Simulation summary

the reaction MoO(OH)F2* → MoOF2* + OH* on Mo(110)
functional: harmonic transition-state theory on RPBE//rev-vdW-DF2
remark: the saddle has no imaginary mode on a rigid slab
log10 of the forward rate constant in s⁻¹ (200 °C): 8.1
log10 of the forward rate constant in s⁻¹ (300 °C): 9.0
log10 of the forward rate constant in s⁻¹ (400 °C): 9.7
log10 of the backward rate constant in s⁻¹ (300 °C, per site at unit coverages): 6.1

the reaction SiH3SiH2* → SiH3* + SiH2* on Ru(10-15)
functional: harmonic transition-state theory on optB88-vdW//rev-vdW-DF2
remark: the same calculation in rev-vdW-DF2 missed its lab check on barriers; an adsorbate has partly split; a lower path, on which other bonds change too, may exist
log10 of the forward rate constant in s⁻¹ (200 °C): 9.9
log10 of the forward rate constant in s⁻¹ (300 °C): 10.4
log10 of the forward rate constant in s⁻¹ (400 °C): 10.8